First-principles data

Q: What does r2SCAN+rVV10 give for LuAl3Te6 [P-31c]?
A: The net magnetic moment μ is 0.00 μB/atom.

Task: estimate the r2SCAN result for the point defect Vac_N⁰ in Hf2ZrN2 [R-3m, no. 166] (nitrogen chemical potential at its upper limit).
Answer: E_form 3.97 eV